Calculated properties

MoRu₂Ni [Imm2] was studied in vdW-DF2, where its density of states within about 0.2 eV of the Fermi level equals 1.177 states/eV per atom and its mean Fermi velocity equals 3.335 10⁵ m/s.
Within HSE06, the (110) surface of Ni3Fe [P4/mmm] (7.0 Å film) is found to have a density of states within about 0.2 eV of the Fermi level of 0.231 states/eV per atom, a spin polarisation near the Fermi level of -9.99 % and a largest spin moment on one atom of 3.352 μB.